First-principles data

SmLiGe in P$\bar{6}$2m by r2SCAN meta-GGA => lightness (L*) 77, CIELAB a* (+ red, − green) -1, CIELAB b* (+ yellow, − blue) -1, C* 2
Cu$_{7}$Hf$_{2}$ in C2/m by r2SCAN meta-GGA => electric field gradient (EFG) V$_{zz}$ at hafnium nuclei 7.76 ×10²¹ V/m², asymmetry parameter η of the Hf EFG tensor 0.99, absolute value of the nuclear quadrupole coupling constant of hafnium 632 MHz, position of the highest-frequency peak in the hafnium NQR spectrum 121 MHz
Tc$_{2}$Ba$_{3}$O$_{9}$ in R$\bar{3}$m by HSE06 hybrid DFT => calculated direct band gap 0.64 eV
Al$_{2}$Au$_{2}$MgBa in P$\bar{3}$m1 by r2SCAN meta-GGA => bandgap calculated with spin–orbit coupling (SOC) 0.00 eV